Calculations on ZrTi₂Ni₃Si₃ [No. 156] with r2SCAN meta-GGA yield an atomic volume of 15 Å³ per atom.

Calculations on Ta₁₀SiGe [No. 12] with HSE06 hybrid DFT yield a calculated band gap of 0.0 eV.